Calculated properties

crystal & space group & functional & result \\
\hline
RuCu2Zn5 & I4/mmm & DFT (r2SCAN) & volume-normalised absorption cross-section of a small spherical particle in water over 400–700 nm 14 μm²/μm³; volume-normalised absorption cross-section of a small spherical particle in water over 700–1350 nm 6.2 μm²/μm³ \\
orthorhombic LaPO4 & No. 63 & DFT (r2SCAN) & Bader volume averaged over La sites 18.3 Å^3; Bader volume averaged over P sites 2.8 Å^3; Bader volume averaged over O sites 15.7 Å^3 \\
Ra4YbMn3O12 & R-3m & hybrid DFT (HSE06) & calculated bandgap energy 0.23 eV \\
tetragonal Mg-Pd-Al compound Mg5Pd4Al4 & No. 87 & DFT (r2SCAN) & ωp 4.31 eV; Fermi-surface rms average of vF 7.44 ×10⁵ m/s; electrical resistivity times electron MFP 20.8 ×10⁻¹⁶ Ω m²; minimum unscreened plasma frequency 3.60 eV; largest principal plasma frequency 5.46 eV; ρ × λ (best axis) 13.6 ×10⁻¹⁶ Ω m² \\
triclinic C8H11N4NaO8 & No. 2 & r²SCAN+rVV10 & hole effective mass along the a axis 7.3 m_0 \\
cubic lanthanum yttrium gallium oxide La3Y2Ga3O12 & No. 230 & DFT (r2SCAN) & elastic constant C11 241 GPa; elastic constant C12 90.8 GPa; elastic constant C44 56.7 GPa \\
monoclinic sodium gold uranium telluride Na2Au2UTe4 & No. 12 & r²SCAN+rVV10 & volume 27.8 Å3/atom \\
orthorhombic silver bismuth copper oxide AgBiCuO4 & No. 74 & DFT (r2SCAN) & average spin moment ms per Cu site including the moments it induces 1 Bohr magnetons \\
tetragonal Mn-Pt-Zn compound MnPt5Zn4 & No. 123 & DFT (r2SCAN) & N(EF) 0.23 per eV per atom \\
tetragonal scandium zirconium silicide Sc2ZrSi2 & No. 127 & DFT (r2SCAN) & volume 19.2 Å3/atom \\
monoclinic palladium silver arsenide Pd8AgAs2 & No. 12 & DFT (r2SCAN) & Pd 4d PDOS per atom integrated over occupied states 9.3; centre of gravity of the occupied Pd 4d states with respect to the Fermi energy -2.69 eV; Ag 4d PDOS per atom integrated over occupied states 9.8; centre of gravity of the occupied Ag 4d states with respect to the Fermi energy -4.10 eV; As 4s PDOS per atom integrated over occupied states 1.6; centre of gravity of the occupied As 4s states with respect to the Fermi energy -12.38 eV \\
BiVO4 & Cmcm & DFT (r2SCAN) & VB1–VB2 splitting 1.27 eV \\
Na3Cr3TiO8 & R-3m & hybrid DFT (HSE06) & calculated minimum direct energy gap 4.15 eV \\
cubic Nb-V-Ga compound Nb6VGa & No. 200 & DFT (r2SCAN) & elastic constant C11 284 GPa; elastic constant C12 116 GPa; elastic constant C44 62.2 GPa \\
monoclinic Ca-La-Au compound Ca3La2Au2 & No. 12 & DFT (r2SCAN) & modulus of the La atomic spin moment with SO coupling 0.19 Bohr magnetons \\
tetragonal ordered Hg0.75Cd0.25S & No. 121 & DFT (r2SCAN) & r2SCAN band gap without spin-orbit coupling 0.24 eV \\